DFT results

| compound | case | theory | remark | log10 of the rate of crossing the barrier in s⁻¹ (from the gas at 1 Torr, per free site, 25 °C) | log10 of the rate of crossing the barrier in s⁻¹ (from the gas at 1 Torr, per free site, 250 °C) | log10 of the rate of crossing the barrier in s⁻¹ (from the gas at 1 Torr, per free site, 600 °C) | log10 of the rate constant of crossing the barrier in s⁻¹ (from the adsorbed state, 25 °C) | log10 of the rate constant of crossing the barrier in s⁻¹ (from the adsorbed state, 250 °C) | log10 of the rate constant of crossing the barrier in s⁻¹ (from the adsorbed state, 600 °C) |
|---|---|---|---|---|---|---|---|---|---|
| α-cristobalite SiO₂(101) with 4.9 NH₂ per 100 Å² | etch step (*O)3Si(NH2) + H2O(g) → (*O)2Si(NH2)(OH) + *OH (H2O breaking the Si-O back bond), supercell cross-section 1.63 nm² | transition-state theory on HSE06-D3(BJ)//r2SCAN+rVV10 | r2SCAN+rVV10 missed its lab check on barriers; the surface is metastable, as it has a lower form | -19.1 | -10.1 | -5.3 | -16.2 | -4.4 | 1.9 |
| H-covered Si(111) with one adatom bound to each topmost Si | etch step (*Si)3Si(OCH3) + HCl(g) → (*Si)2SiCl(OCH3) + *SiH (HCl breaking the Si-Si back bond), supercell cross-section 1.15 nm² | transition-state theory on rev-vdW-DF2//r2SCAN+rVV10 | r2SCAN+rVV10 missed its lab check on barriers | -19.2 | -9.7 | -4.5 | -14.7 | -3.1 | 3.2 |